Compound; Symmetry; Theory; Remark; Bulk over shear modulus; Longitudinal sound speed [km/s]; Transverse sound speed [km/s]; Mean sound speed [km/s]; Debye temperature [K]; Minimum lattice thermal conductivity [W/(m K)]
C12H15N3O; P-1; r2SCAN+rVV10; -; 2.11; 3.82; 2.06; 2.30; 334; 1.1
Fe3N (triiron nitride); C222_1; r2SCAN meta-GGA; metallic, and in good metals electrons carry most of the heat; 2.26; 6.14; 3.24; 3.62; 492; 1.5